Calculated properties

r2SCAN run on intermetallic BaCo2Ga5(010) surface [Immm, no. 71], 10.3 Å thick film (remark: doubtful) finished: electronic density of states near the Fermi level (within about 0.2 eV) = 0.410 states/eV per atom